First-principles data

We ran DFT-PBEsol on Sc substituting for Al at the Σ5 (210)[001] symmetric tilt grain boundary in L12 Al3Sc (0.89 solute atoms per nm²) (remark: not checked against measurements) and found that its segregation energy relative to the equivalent site in bulk Al<sub>3</sub>Sc (negative if bound), most stable site is -0.55 eV.